Calculations on HfTaAl6 in P4/mmm (spin-orbit: if heavy) with the Boltzmann equation for a metal (r²SCAN, scaled by Ziman's formula, with PBEsol's spin-orbit correction) yield a phonon-limited resistivity at 77 K by Ziman's formula in r2SCAN, with any correction for spin-orbit coupling of 1.77 μΩ cm.
With the Boltzmann equation for a metal (r²SCAN, scaled by Ziman's formula, with PBEsol's spin-orbit correction), we obtain for TiWSi4 in P4/mmm, #123 (spin-orbit: if heavy) a phonon-limited resistivity at 77 K by Ziman's formula in r2SCAN, with any correction for spin-orbit coupling of 1.66 μΩ cm.
Calculations on Mo4P3Te2 in R3m, #160 (spin-orbit: if heavy) with the Boltzmann equation for a metal (r²SCAN, scaled by Ziman's formula, with PBEsol's spin-orbit correction) yield a phonon-limited resistivity at 77 K by Ziman's formula in r2SCAN, with any correction for spin-orbit coupling of 2.89 μΩ cm.
Calculations on Th2CN in R-3m, #166 (spin-orbit: if heavy) with the Boltzmann equation for a metal (r²SCAN, scaled by Ziman's formula, with PBEsol's spin-orbit correction) yield a phonon-limited resistivity at 77 K by Ziman's formula in r2SCAN, with any correction for spin-orbit coupling of 3.58 μΩ cm.
Calculations on Hf3InN in Cmcm, #63 (spin-orbit: if heavy) with the Boltzmann equation for a metal (r²SCAN, scaled by Ziman's formula, with PBEsol's spin-orbit correction) yield a phonon-limited resistivity at 77 K by Ziman's formula in r2SCAN, with any correction for spin-orbit coupling of 5.48 μΩ cm.
With the Boltzmann equation for a metal (r²SCAN, scaled by Ziman's formula, with PBEsol's spin-orbit correction), we obtain for TaPt2 in Immm, #71 (spin-orbit: if heavy) a phonon-limited resistivity at 77 K by Ziman's formula in r2SCAN, with any correction for spin-orbit coupling of 2.97 μΩ cm.
Calculations on Pt3TeSe3 in R3m, #160 (spin-orbit: if heavy) with the Boltzmann equation for a metal (r²SCAN, scaled by Ziman's formula, with PBEsol's spin-orbit correction) yield a phonon-limited resistivity at 77 K by Ziman's formula in r2SCAN, with any correction for spin-orbit coupling of 6.29 μΩ cm.
With the Boltzmann equation for a metal (r²SCAN, scaled by Ziman's formula, with PBEsol's spin-orbit correction), we obtain for MoPt2-type WPt2 (spin-orbit: if heavy) a phonon-limited resistivity at 77 K by Ziman's formula in r2SCAN, with any correction for spin-orbit coupling of 3.40 μΩ cm.